DFT results

* Al5BN6 in R3: HSE06@PBE calculated band gap 5.87 eV